Calculated properties

Calculations on TiAg2Au (space group #129) with r2SCAN meta-GGA yield an enthalpy of formation of -0.19 eV per atom.